[DFT-r2SCAN] AgCu5 (space group Cmmm), (010) face, 10.9 Å thin film (remark: doubtful): density of states within about 0.2 eV of the Fermi level = 0.264 states/eV per atom
[DFT-HSE06] Sc3Sb2Te (space group C2/m), (100) face, 14.5 Å thin film: density of states within about 0.2 eV of the Fermi level = 0.346 states/eV per atom
[DFT-HSE06] YTi2Rh3 (space group P4/mmm), (101) surface, 8.8 Å film: density of states within about 0.2 eV of the Fermi level = 0.443 states/eV per atom
[mTASK] Pd3Zn2Al2 (space group R-3m), (10-11) face, 10.8 Å thin film: density of states within about 0.2 eV of the Fermi level = 0.282 states/eV per atom